DFT results

Al2CS [I-42d, No. 122] by PBEsol => E_f -0.57 eV/atom
intermetallic CePd2Zn3 [P6/mmm, No. 191] by LDA (remark: doubtful: it includes the strain energy of another functional's geometry) => E_f -0.53 eV/atom
InTe2 [P63/mmc] by HSE06+D3(BJ) => E_f -0.11 eV/atom
MgSc2Rh [P4/mmm] by mBEEF => E_f -0.58 eV/atom
cadmium tin magnesium selenide Cd2SnMg2Se5 [I4mm, No. 107] by PBEsol => E_f -0.75 eV/atom
BaAu2SiS3Se [P1, No. 1] by MACE-MPA-0 (machine-learned potential) => E_f -0.82 eV/atom
intermetallic Fe7Ni [Cmmm, No. 65] by r2SCAN (remark: doubtful: it includes the strain energy of another functional's geometry) => E_f 0.02 eV/atom
gallium lutetium oxide GaLuO3 [R3m, No. 160] by MACE-MPA-0 (machine-learned potential) => E_f -2.53 eV/atom